* monoclinic HfO2 (space group P21/c), Nb on Hf's site next to Sc on Hf's site, charge -1, spin 1/2, about C1 symmetry, nucleus: Nb with 7 O at 1.96 to 2.28 Å, part of the defect and with the most spin: r²SCAN on HSE06 geometries (remark: not checked against measurements) ⁹³Nb quadrupolar coupling constant (C$_Q$) 120 MHz